| formula | symmetry | method | remark | result |
|---|---|---|---|---|
| HfCuAl | No. 187 | SevenNet-l3i5 (machine-learned potential) | - | Hill shear modulus 47.75 GPa; Hill Young's modulus E_H 127.7 GPa; c11 190.4 GPa; c12 96.02 GPa; c13 107.6 GPa; c33 169.9 GPa |
| Fe4Al3 | No. 139 | PET-OMat-S (machine-learned potential) | - | Hill shear modulus 63.33 GPa; Hill Young's modulus E_H 161.2 GPa; c11 152.2 GPa; c12 93.12 GPa; c13 104.2 GPa; c33 160.0 GPa |
| ordered WSe0.75S0.75Te0.5 | No. 1 | SevenNet-0+D3(BJ) (machine-learned potential) | - | Hill shear modulus 12.61 GPa; Hill Young's modulus E_H 34.85 GPa; frequency of the highest optical mode at Γ in the computed cell 364.3 cm^-1; alloy formation enthalpy from the Cm parent compounds W2S3Te and W2Se3Te 3.657 meV per atom; Poisson's ratio (Voigt–Reuss–Hill average) 0.382 |
| KLu2FeO6 | R-3 | r2SCAN | - | Hill shear modulus 48.46 GPa; Hill Young's modulus E_H 122.4 GPa; c11 192.1 GPa; c12 73.74 GPa; c13 23.18 GPa; c33 162.0 GPa |
| LaRhF6 | No. 148 | r2SCAN | - | Hill shear modulus 10.88 GPa; Hill Young's modulus E_H 27.02 GPa; c11 26.54 GPa; c12 4.32 GPa; c13 15.88 GPa |
| CrP2 | No. 194 | SOGGA11 | - | Hill shear modulus 67.37 GPa; Hill Young's modulus E_H 173.8 GPa; c11 175.2 GPa; c12 96.75 GPa; c13 83.43 GPa |
| ordered CdS0.6Te0.4 | No. 119 | Stillinger-Weber (force field) | - | Hill shear modulus 28.06 GPa; Hill Young's modulus E_H 71.16 GPa; c11 84.43 GPa; c12 27.95 GPa; c13 37.76 GPa; c33 85.52 GPa |
| Bi3SbSe2Te4 | No. 6 | PET-OMAD-S+D3(BJ) (machine-learned potential) | - | Hill shear modulus 22.51 GPa; Hill Young's modulus E_H 57.78 GPa; frequency of the highest optical mode at Γ in the computed cell 161.3 cm^-1; alloy formation enthalpy from the R-3m parent compounds Sb2SeTe2 and Bi2SeTe2 -0.203 meV per atom; Poisson's ratio (Voigt–Reuss–Hill average) 0.284 |
| NiAlGe | No. 129 | MACE-MPA-0 (machine-learned potential) | - | Hill shear modulus 44.72 GPa; Hill Young's modulus E_H 118.5 GPa; c11 176.6 GPa; c12 47.87 GPa; c13 90.93 GPa; c33 238.3 GPa |
| Ba3MgO4 | No. 167 | PBEsol | - | Hill shear modulus 32.31 GPa; Hill Young's modulus E_H 84.98 GPa; c11 130.4 GPa; c12 58.89 GPa; c13 53.31 GPa; c33 103.3 GPa |
| ScZrZn2 | No. 38 | PET-OMAD-S (machine-learned potential) | - | Hill shear modulus 34.59 GPa; Hill Young's modulus E_H 91.44 GPa; Poisson's ratio (Voigt–Reuss–Hill average) 0.322; polycrystalline longitudinal elastic wave velocity v_l 4.656 km/s; polycrystalline shear wave velocity 2.386 km/s; θ_D from the mean sound velocity 302.3 K |
| Ru2Al7 | P-31m | PBEsol | - | Hill shear modulus 52.71 GPa; Hill Young's modulus E_H 139.2 GPa; c11 178.0 GPa; c12 107.9 GPa; c13 84.15 GPa; c33 258.4 GPa |
| CdHg3SeTe3 | Amm2 | PBEsol | - | Hill shear modulus 13.52 GPa; Hill Young's modulus E_H 36.76 GPa; Poisson's ratio (Voigt–Reuss–Hill average) 0.360; polycrystalline longitudinal elastic wave velocity v_l 2.890 km/s; polycrystalline shear wave velocity 1.353 km/s; θ_D from the mean sound velocity 141.3 K |
| BaGaBi | No. 156 | r2SCAN | - | Hill shear modulus 19.13 GPa; Hill Young's modulus E_H 48.52 GPa; c11 62.93 GPa; c12 19.81 GPa; c13 25.63 GPa |
| Cs2MnI5Br | No. 107 | PET-OMat-S (machine-learned potential) | - | Hill shear modulus 4.02 GPa; Hill Young's modulus E_H 10.16 GPa; c11 13.25 GPa; c12 3.19 GPa; c13 5.08 GPa; c33 10.88 GPa |
| Cu2MnSiS3Te | No. 8 | PET-OMat-S (machine-learned potential) | not the ground state | Hill shear modulus 27.47 GPa; Hill Young's modulus E_H 72.46 GPa; Poisson's ratio (Voigt–Reuss–Hill average) 0.319; polycrystalline longitudinal elastic wave velocity v_l 4.843 km/s; polycrystalline shear wave velocity 2.497 km/s; θ_D from the mean sound velocity 304.4 K |